Formula	Case	Functional	Transition-state Bader charge of the reacting Ru atom [e]	Transition-state Bader charge of the reacting C atom [e]	Transition-state Bader charge of the reacting H atom [e]
bare (0001) face of ruthenium	reaction Ru(EtCp)2 → C14H17Ru* + H* (by C-H scission; Ru(EtCp)2 = bis(ethylcyclopentadienyl)ruthenium) at a full inhibitor layer of phenylphosphonic acid (bound by PhPO3H2 → PC6H6O3* + ½ H2; 1.9 per nm²), lateral cell area: 1.57 nm²	r²SCAN+rVV10	0.12	-0.25	-0.03